First-principles data

formula & case & functional & remark & ΔE$_{r}$ (each adsorbed species calculated separately) [eV] \\
\hline
Cl-transfer step from adsorbed AlH$_{2}$Cl to the Mo(110) surface, AlH$_{2}$Cl* → AlH$_{2}$* + Cl* & - & r2SCAN+rVV10//rev-vdW-DF2 & this method puts whole depositions too far uphill & -0.20 \\
the reaction N2H4* → 2 NH2* on Ru(0001) precovered with 1.3 (Cp) per nm² & 1.59 nm² cell & optB88-vdW//rev-vdW-DF2 & not checked against measurements & -1.87 \\